DFT results

* ZrTa2Ge2Si4 [#21]: PBEsol Debye temperature from elastic wave velocities 516.0 K
* AgMg2GaSe4 [#121]: PBEsol Debye temperature from elastic wave velocities 217.7 K
* Mn3Fe [#221]: r²SCAN Debye temperature from elastic wave velocities 628.9 K
* TiWPtAl5 [#25]: PBEsol Debye temperature from elastic wave velocities 438.1 K
* Pb2CdSSe2 [#164]: PBEsol Debye temperature from elastic wave velocities 201.4 K
* CuAl2S3Br [#8]: PET-MAD-S 1.6 (machine-learned potential) Debye temperature from elastic wave velocities 332.9 K
* AlY2Sc [#123]: PBEsol Debye temperature from elastic wave velocities 289.9 K
* Rb2Na2ThO4 [#12]: PBEsol Debye temperature from elastic wave velocities 263.2 K
* ordered Sc0.5In0.5N [#141]: PBEsol Debye temperature from elastic wave velocities 605.1 K
* LaAuSb [P3m1]: PBEsol Debye temperature from elastic wave velocities 232.6 K
* Pb4CdS5 [#87]: PBEsol Debye temperature from elastic wave velocities 221.8 K
* CdCu2SiSe4 [I-42m]: LDA Debye temperature from elastic wave velocities 266.6 K